tetragonal copper cadmium germanium selenide, (001) surface, terminated by a half-occupied layer of Cu over 2 Se
functional: r²SCAN
surface energy σ: 0.31 J m⁻²